Relaxed structures from a DFT study of an ordered alloy with Sb on 1 of 8 P sites in InP (F-43m); neutral In8P7Sb cell of symmetry F-43m, in tension along [111]

They can include metastable forms, forms that only their symmetry keeps from distorting, and reference structures, such as a clean host or a free molecule. Many lattices were held, and may come from another functional.

The crystal with its guest (In8P7Sb), relaxed in r2SCAN with its tensile strain held at 1% and its other strains free:
{"group": "R3m", "cell": {"a": 8.45, "c": 20.952}, "sites": [["In", "3a", 0, 0, 0.5007], ["In", "3a", 0, 0, 0.9937], ["In", "9b", 0.017, 0.5085, 0.5025], ["In", "9b", 0.1673, 0.3345, 0.3335], ["P", "3a", 0, 0, 0.6247], ["P", "9b", 0.0007, 0.5003, 0.1246], ["P", "9b", 0.1672, 0.3343, 0.9582], ["Sb", "3a", 0, 0, 0.1244]]}

The crystal with its guest (In8P7Sb), relaxed in r2SCAN with its tensile strain held at 2.5% and its other strains free:
{"group": "R3m", "cell": {"a": 8.424, "c": 21.264}, "sites": [["In", "3a", 0, 0, 0.0063], ["In", "3a", 0, 0, 0.499], ["In", "9b", 0.0015, 0.5007, 0.9992], ["In", "9b", 0.1747, 0.3495, 0.8303], ["P", "3a", 0, 0, 0.3757], ["P", "9b", 0.0014, 0.5007, 0.3756], ["P", "9b", 0.1669, 0.3337, 0.2089], ["Sb", "3a", 0, 0, 0.8768]]}

The crystal with its guest (In8P7Sb), relaxed in r2SCAN with its tensile strain held at 5% and its other strains free:
{"group": "R3m", "cell": {"a": 8.384, "c": 21.782}, "sites": [["In", "3a", 0, 0, 0.5012], ["In", "3a", 0, 0, 0.9937], ["In", "9b", 0.015, 0.5075, 0.5037], ["In", "9b", 0.1676, 0.3352, 0.3348], ["P", "3a", 0, 0, 0.6238], ["P", "9b", 0.1667, 0.3334, 0.4575], ["P", "9b", 0.1677, 0.3354, 0.9571], ["Sb", "3a", 0, 0, 0.1218]]}

The crystal with its guest (In8P7Sb), relaxed in r2SCAN with its tensile strain held at 7.5% and its other strains free:
{"group": "R3m", "cell": {"a": 8.35, "c": 22.301}, "sites": [["In", "3a", 0, 0, 0.5013], ["In", "3a", 0, 0, 0.9941], ["In", "9b", 0.0142, 0.5071, 0.5042], ["In", "9b", 0.1677, 0.3354, 0.3351], ["P", "3a", 0, 0, 0.6235], ["P", "9b", 0.1669, 0.3338, 0.4574], ["P", "9b", 0.1678, 0.3356, 0.9567], ["Sb", "3a", 0, 0, 0.1208]]}

The crystal with its guest (In8P7Sb), relaxed in r2SCAN with its tensile strain held at 10% and its other strains free:
{"group": "R3m", "cell": {"a": 8.328, "c": 22.819}, "sites": [["In", "3a", 0, 0, 0.0057], ["In", "3a", 0, 0, 0.4989], ["In", "9b", 0.0022, 0.5011, 0.9983], ["In", "9b", 0.1736, 0.3473, 0.8289], ["P", "3a", 0, 0, 0.3764], ["P", "9b", 0.0008, 0.5004, 0.8758], ["P", "9b", 0.0023, 0.5012, 0.3768], ["Sb", "3a", 0, 0, 0.8797]]}

The crystal with its guest (In8P7Sb), relaxed in r2SCAN with its tensile strain held at 12.5% and its other strains free:
{"group": "R3m", "cell": {"a": 8.308, "c": 23.338}, "sites": [["In", "3a", 0, 0, 0.5005], ["In", "3a", 0, 0, 0.9947], ["In", "9b", 0.0138, 0.5069, 0.5047], ["In", "9b", 0.1678, 0.3355, 0.3347], ["P", "3a", 0, 0, 0.6237], ["P", "9b", 0.1673, 0.3346, 0.458], ["P", "9b", 0.1678, 0.3356, 0.9564], ["Sb", "3a", 0, 0, 0.1198]]}

The crystal with its guest (In8P7Sb), relaxed in r2SCAN with its tensile strain held at 17.5% and its other strains free:
{"group": "R3m", "cell": {"a": 8.305, "c": 24.375}, "sites": [["In", "3a", 0, 0, 0.0039], ["In", "3a", 0, 0, 0.5023], ["In", "9b", 0.0015, 0.5007, 0.002], ["In", "9b", 0.1736, 0.3471, 0.8288], ["P", "3a", 0, 0, 0.3748], ["P", "9b", 0.0006, 0.5003, 0.3762], ["P", "9b", 0.0027, 0.5013, 0.8728], ["Sb", "3a", 0, 0, 0.8797]]}

The crystal with its guest (In8P7Sb), relaxed in r2SCAN with its tensile strain held at 15% and its other strains free:
{"group": "R3m", "cell": {"a": 8.299, "c": 23.857}, "sites": [["In", "3a", 0, 0, 0.4995], ["In", "3a", 0, 0, 0.9953], ["In", "9b", 0.0138, 0.5069, 0.5047], ["In", "9b", 0.1676, 0.3352, 0.3334], ["P", "3a", 0, 0, 0.6243], ["P", "9b", 0.1675, 0.335, 0.9566], ["P", "9b", 0.1675, 0.3351, 0.459], ["Sb", "3a", 0, 0, 0.1199]]}

The crystal with its guest (In8P7Sb), relaxed in r2SCAN with its tensile strain held at 20% and its other strains free:
{"group": "R3m", "cell": {"a": 8.343, "c": 24.894}, "sites": [["In", "3a", 0, 0, 0.4944], ["In", "3a", 0, 0, 0.9966], ["In", "9b", 0.1689, 0.3378, 0.3482], ["In", "9b", 0.1765, 0.353, 0.828], ["P", "3a", 0, 0, 0.3774], ["P", "9b", 0.1681, 0.3363, 0.1978], ["P", "9b", 0.1719, 0.3438, 0.711], ["Sb", "3a", 0, 0, 0.8767]]}

The crystal with its guest (In8P7Sb), relaxed in PBEsol with its tensile strain held at 1% and its other strains free:
{"group": "R3m", "cell": {"a": 8.408, "c": 20.851}, "sites": [["In", "3a", 0, 0, 0.0064], ["In", "3a", 0, 0, 0.4992], ["In", "9b", 0.0013, 0.5006, 0.9998], ["In", "9b", 0.1753, 0.3506, 0.8308], ["P", "3a", 0, 0, 0.3753], ["P", "9b", 0.0012, 0.5006, 0.3751], ["P", "9b", 0.1671, 0.3342, 0.2088], ["Sb", "3a", 0, 0, 0.8756]]}

The crystal with its guest (In8P7Sb), relaxed in PBEsol with its tensile strain held at 2.5% and its other strains free:
{"group": "R3m", "cell": {"a": 8.382, "c": 21.161}, "sites": [["In", "3a", 0, 0, 0.0064], ["In", "3a", 0, 0, 0.499], ["In", "9b", 0.0015, 0.5008, 0.9992], ["In", "9b", 0.1749, 0.3498, 0.8303], ["P", "3a", 0, 0, 0.3757], ["P", "9b", 0.0016, 0.5008, 0.3756], ["P", "9b", 0.167, 0.3339, 0.209], ["Sb", "3a", 0, 0, 0.8768]]}

The crystal with its guest (In8P7Sb), relaxed in PBEsol with its tensile strain held at 5% and its other strains free:
{"group": "R3m", "cell": {"a": 8.339, "c": 21.677}, "sites": [["In", "3a", 0, 0, 0.5013], ["In", "3a", 0, 0, 0.9935], ["In", "9b", 0.0151, 0.5075, 0.5038], ["In", "9b", 0.1677, 0.3354, 0.3349], ["P", "3a", 0, 0, 0.6237], ["P", "9b", 0, 0.5, 0.1241], ["P", "9b", 0.1678, 0.3357, 0.9571], ["Sb", "3a", 0, 0, 0.1216]]}

The crystal with its guest (In8P7Sb), relaxed in PBEsol with its tensile strain held at 7.5% and its other strains free:
{"group": "R3m", "cell": {"a": 8.302, "c": 22.193}, "sites": [["In", "3a", 0, 0, 0.0064], ["In", "3a", 0, 0, 0.4985], ["In", "9b", 0.0023, 0.5011, 0.9979], ["In", "9b", 0.1737, 0.3474, 0.829], ["P", "3a", 0, 0, 0.3766], ["P", "9b", 0.0004, 0.5002, 0.876], ["P", "9b", 0.0029, 0.5015, 0.3767], ["Sb", "3a", 0, 0, 0.8797]]}

The crystal with its guest (In8P7Sb), relaxed in PBEsol with its tensile strain held at 10% and its other strains free:
{"group": "R3m", "cell": {"a": 8.277, "c": 22.709}, "sites": [["In", "3a", 0, 0, 0.5014], ["In", "3a", 0, 0, 0.9942], ["In", "9b", 0.014, 0.507, 0.5047], ["In", "9b", 0.1678, 0.3356, 0.3355], ["P", "3a", 0, 0, 0.6233], ["P", "9b", 0.167, 0.334, 0.4573], ["P", "9b", 0.1681, 0.3362, 0.9563], ["Sb", "3a", 0, 0, 0.1198]]}

The crystal with its guest (In8P7Sb), relaxed in PBEsol with its tensile strain held at 12.5% and its other strains free:
{"group": "R3m", "cell": {"a": 8.252, "c": 23.225}, "sites": [["In", "3a", 0, 0, 0.0057], ["In", "3a", 0, 0, 0.4989], ["In", "9b", 0.0024, 0.5012, 0.9981], ["In", "9b", 0.1735, 0.3469, 0.8283], ["P", "3a", 0, 0, 0.3767], ["P", "9b", 0.0011, 0.5006, 0.8758], ["P", "9b", 0.003, 0.5015, 0.3772], ["Sb", "3a", 0, 0, 0.8808]]}

The crystal with its guest (In8P7Sb), relaxed in PBEsol with its tensile strain held at 15% and its other strains free:
{"group": "R3m", "cell": {"a": 8.24, "c": 23.741}, "sites": [["In", "3a", 0, 0, 0.5002], ["In", "3a", 0, 0, 0.9946], ["In", "9b", 0.0135, 0.5067, 0.5052], ["In", "9b", 0.1679, 0.3357, 0.3344], ["P", "3a", 0, 0, 0.6237], ["P", "9b", 0.1675, 0.3351, 0.4583], ["P", "9b", 0.168, 0.336, 0.9562], ["Sb", "3a", 0, 0, 0.119]]}

The crystal with its guest (In8P7Sb), relaxed in PBEsol with its tensile strain held at 20% and its other strains free:
{"group": "R3m", "cell": {"a": 8.283, "c": 24.773}, "sites": [["In", "3a", 0, 0, 0.0025], ["In", "3a", 0, 0, 0.5066], ["In", "9b", 0.004, 0.502, 0.9868], ["In", "9b", 0.0194, 0.5097, 0.5061], ["P", "3a", 0, 0, 0.6214], ["P", "9b", 0.003, 0.5015, 0.1343], ["P", "9b", 0.01, 0.505, 0.6215], ["Sb", "3a", 0, 0, 0.123]]}

The crystal with its guest (In8P7Sb), relaxed in PBEsol with its tensile strain held at 18.75% and its other strains free:
{"group": "R3m", "cell": {"a": 8.254, "c": 24.515}, "sites": [["In", "3a", 0, 0, 0.498], ["In", "3a", 0, 0, 0.9968], ["In", "9b", 0.0139, 0.507, 0.5055], ["In", "9b", 0.1671, 0.3341, 0.3298], ["P", "3a", 0, 0, 0.6248], ["P", "9b", 0.0006, 0.5003, 0.6231], ["P", "9b", 0.1681, 0.3363, 0.4616], ["Sb", "3a", 0, 0, 0.1202]]}

The crystal with its guest (In8P7Sb), relaxed in PBEsol with its tensile strain held at 18.12% and its other strains free:
{"group": "R3m", "cell": {"a": 8.243, "c": 24.385}, "sites": [["In", "3a", 0, 0, 0.4984], ["In", "3a", 0, 0, 0.9954], ["In", "9b", 0.0135, 0.5067, 0.5053], ["In", "9b", 0.1675, 0.335, 0.3318], ["P", "3a", 0, 0, 0.6248], ["P", "9b", 0.1673, 0.3346, 0.9565], ["P", "9b", 0.1681, 0.3361, 0.4604], ["Sb", "3a", 0, 0, 0.1195]]}

The crystal with its guest (In8P7Sb), relaxed in PBEsol with its tensile strain held at 16.37% and its other strains free:
{"group": "R3m", "cell": {"a": 8.24, "c": 24.024}, "sites": [["In", "3a", 0, 0, 0.0049], ["In", "3a", 0, 0, 0.5005], ["In", "9b", 0.0022, 0.5011, 0.0002], ["In", "9b", 0.1734, 0.3469, 0.828], ["P", "3a", 0, 0, 0.3761], ["P", "9b", 0.0019, 0.501, 0.3771], ["P", "9b", 0.0022, 0.5011, 0.8741], ["Sb", "3a", 0, 0, 0.8807]]}

The crystal with its guest (In8P7Sb), relaxed in PBEsol with its tensile strain held at 16.96% and its other strains free:
{"group": "R3m", "cell": {"a": 8.24, "c": 24.146}, "sites": [["In", "3a", 0, 0, 0.0049], ["In", "3a", 0, 0, 0.5009], ["In", "9b", 0.002, 0.501, 0.0005], ["In", "9b", 0.1734, 0.3468, 0.828], ["P", "3a", 0, 0, 0.3757], ["P", "9b", 0.0019, 0.5009, 0.377], ["P", "9b", 0.0024, 0.5012, 0.8738], ["Sb", "3a", 0, 0, 0.8807]]}

The crystal with its guest (In8P7Sb), relaxed in PBEsol with its tensile strain held at 17.5% and its other strains free:
{"group": "R3m", "cell": {"a": 8.241, "c": 24.257}, "sites": [["In", "3a", 0, 0, 0.0046], ["In", "3a", 0, 0, 0.5009], ["In", "9b", 0.0018, 0.5009, 0.0012], ["In", "9b", 0.1734, 0.3468, 0.8279], ["P", "3a", 0, 0, 0.3758], ["P", "9b", 0.0014, 0.5007, 0.3771], ["P", "9b", 0.0025, 0.5012, 0.8732], ["Sb", "3a", 0, 0, 0.8806]]}

The crystal with its guest (In8P7Sb), relaxed in RPBE with its tensile strain held at 1% and its other strains free:
{"group": "R3m", "cell": {"a": 8.618, "c": 21.364}, "sites": [["In", "3a", 0, 0, 0.0063], ["In", "3a", 0, 0, 0.4993], ["In", "9b", 0.0012, 0.5006, 0.9998], ["In", "9b", 0.1752, 0.3503, 0.8309], ["P", "3a", 0, 0, 0.3753], ["P", "9b", 0.0006, 0.5003, 0.3752], ["P", "9b", 0.1668, 0.3337, 0.2086], ["Sb", "3a", 0, 0, 0.8756]]}

The crystal with its guest (In8P7Sb), relaxed in RPBE with its tensile strain held at 2.5% and its other strains free:
{"group": "R3m", "cell": {"a": 8.594, "c": 21.681}, "sites": [["In", "3a", 0, 0, 0.0063], ["In", "3a", 0, 0, 0.4991], ["In", "9b", 0.0015, 0.5007, 0.9994], ["In", "9b", 0.1749, 0.3497, 0.8304], ["P", "3a", 0, 0, 0.3756], ["P", "9b", 0.0009, 0.5005, 0.3756], ["P", "9b", 0.1667, 0.3335, 0.2088], ["Sb", "3a", 0, 0, 0.8765]]}

The crystal with its guest (In8P7Sb), relaxed in RPBE with its tensile strain held at 5% and its other strains free:
{"group": "R3m", "cell": {"a": 8.558, "c": 22.21}, "sites": [["In", "3a", 0, 0, 0.5009], ["In", "3a", 0, 0, 0.9938], ["In", "9b", 0.0153, 0.5077, 0.5035], ["In", "9b", 0.1677, 0.3354, 0.3345], ["P", "3a", 0, 0, 0.624], ["P", "9b", 0.1668, 0.3336, 0.4578], ["P", "9b", 0.1674, 0.3347, 0.9573], ["Sb", "3a", 0, 0, 0.122]]}

The crystal with its guest (In8P7Sb), relaxed in RPBE with its tensile strain held at 7.5% and its other strains free:
{"group": "R3m", "cell": {"a": 8.531, "c": 22.739}, "sites": [["In", "3a", 0, 0, 0.5008], ["In", "3a", 0, 0, 0.9939], ["In", "9b", 0.0146, 0.5073, 0.5039], ["In", "9b", 0.1678, 0.3356, 0.3347], ["P", "3a", 0, 0, 0.6239], ["P", "9b", 0.167, 0.334, 0.4578], ["P", "9b", 0.1675, 0.335, 0.957], ["Sb", "3a", 0, 0, 0.1212]]}

The crystal with its guest (In8P7Sb), relaxed in RPBE with its tensile strain held at 10% and its other strains free:
{"group": "R3m", "cell": {"a": 8.513, "c": 23.268}, "sites": [["In", "3a", 0, 0, 0.0055], ["In", "3a", 0, 0, 0.4996], ["In", "9b", 0.0021, 0.5011, 0.9991], ["In", "9b", 0.174, 0.3481, 0.8292], ["P", "3a", 0, 0, 0.376], ["P", "9b", 0.001, 0.5005, 0.8753], ["P", "9b", 0.0015, 0.5007, 0.3764], ["Sb", "3a", 0, 0, 0.8791]]}

The crystal with its guest (In8P7Sb), relaxed in RPBE with its tensile strain held at 12.5% and its other strains free:
{"group": "R3m", "cell": {"a": 8.498, "c": 23.797}, "sites": [["In", "3a", 0, 0, 0.4998], ["In", "3a", 0, 0, 0.995], ["In", "9b", 0.0148, 0.5074, 0.5042], ["In", "9b", 0.1676, 0.3352, 0.3334], ["P", "3a", 0, 0, 0.6243], ["P", "9b", 0.1673, 0.3345, 0.9569], ["P", "9b", 0.1673, 0.3346, 0.4588], ["Sb", "3a", 0, 0, 0.1209]]}

The crystal with its guest (In8P7Sb), relaxed in RPBE with its tensile strain held at 17.5% and its other strains free:
{"group": "R3m", "cell": {"a": 8.515, "c": 24.854}, "sites": [["In", "3a", 0, 0, 0.0004], ["In", "3a", 0, 0, 0.5027], ["In", "9b", 0.0022, 0.5011, 0.9904], ["In", "9b", 0.0187, 0.5093, 0.5043], ["P", "3a", 0, 0, 0.6237], ["P", "9b", 0.001, 0.5005, 0.1321], ["P", "9b", 0.0057, 0.5029, 0.6232], ["Sb", "3a", 0, 0, 0.1232]]}

The crystal with its guest (In8P7Sb), relaxed in RPBE with its tensile strain held at 16.25% and its other strains free:
{"group": "R3m", "cell": {"a": 8.501, "c": 24.59}, "sites": [["In", "3a", 0, 0, 0.4983], ["In", "3a", 0, 0, 0.9973], ["In", "9b", 0.0159, 0.508, 0.504], ["In", "9b", 0.1669, 0.3338, 0.3292], ["P", "3a", 0, 0, 0.6255], ["P", "9b", 0.0013, 0.5007, 0.6241], ["P", "9b", 0.1675, 0.335, 0.4618], ["Sb", "3a", 0, 0, 0.1218]]}

The crystal with its guest (In8P7Sb), relaxed in RPBE with its tensile strain held at 15.62% and its other strains free:
{"group": "R3m", "cell": {"a": 8.498, "c": 24.457}, "sites": [["In", "3a", 0, 0, 0.4984], ["In", "3a", 0, 0, 0.996], ["In", "9b", 0.0152, 0.5076, 0.5039], ["In", "9b", 0.1673, 0.3345, 0.3308], ["P", "3a", 0, 0, 0.6254], ["P", "9b", 0, 0.5, 0.624], ["P", "9b", 0.1676, 0.3351, 0.4608], ["Sb", "3a", 0, 0, 0.1213]]}

The crystal with its guest (In8P7Sb), relaxed in RPBE with its tensile strain held at 13.97% and its other strains free:
{"group": "R3m", "cell": {"a": 8.495, "c": 24.108}, "sites": [["In", "3a", 0, 0, 0.4992], ["In", "3a", 0, 0, 0.9955], ["In", "9b", 0.0151, 0.5075, 0.5041], ["In", "9b", 0.1675, 0.335, 0.3323], ["P", "3a", 0, 0, 0.6247], ["P", "9b", 0.167, 0.334, 0.9572], ["P", "9b", 0.1674, 0.3348, 0.4596], ["Sb", "3a", 0, 0, 0.1211]]}

The crystal with its guest (In8P7Sb), relaxed in RPBE with its tensile strain held at 14.51% and its other strains free:
{"group": "R3m", "cell": {"a": 8.496, "c": 24.222}, "sites": [["In", "3a", 0, 0, 0.4989], ["In", "3a", 0, 0, 0.9956], ["In", "9b", 0.015, 0.5075, 0.5041], ["In", "9b", 0.1674, 0.3349, 0.3319], ["P", "3a", 0, 0, 0.6249], ["P", "9b", 0.1669, 0.3338, 0.9572], ["P", "9b", 0.1675, 0.335, 0.46], ["Sb", "3a", 0, 0, 0.1211]]}

The crystal with its guest (In8P7Sb), relaxed in RPBE with its tensile strain held at 15% and its other strains free:
{"group": "R3m", "cell": {"a": 8.496, "c": 24.326}, "sites": [["In", "3a", 0, 0, 0.4988], ["In", "3a", 0, 0, 0.9958], ["In", "9b", 0.015, 0.5075, 0.5041], ["In", "9b", 0.1673, 0.3347, 0.3313], ["P", "3a", 0, 0, 0.625], ["P", "9b", 0.1668, 0.3335, 0.9572], ["P", "9b", 0.1675, 0.335, 0.4605], ["Sb", "3a", 0, 0, 0.1211]]}
